Computed values

Compound & Case & Method & Result \\
\hline
[Cu(C$_2$H$_3$O$_2$)(H$_2$O)] in water & linear, singlet, ligand bound by 1 carboxyl O; ligand, in any protonation state: acetate & ωB97M-V/SMD//B3LYP-D4 with no outer waters & Cu–O(carboxy) WBI 0.26; Wiberg bond index (WBI) of the Cu–water bond 0.19 \\
[Cu(C$_7$H$_5$O$_2$)(H$_2$O)$_5$]⁺(aq) & octahedral, doublet, ligand bound by 1 carboxyl O; ligand, in any protonation state: benzoate & ωB97M-V/SMD//B3LYP-D4 with no outer waters & Cu–O(carboxy) WBI 0.25; smallest Cu–O(water) Wiberg bond index (WBI) 0.06; greatest Cu–O$_w$ Wiberg index among the water ligands 0.19 \\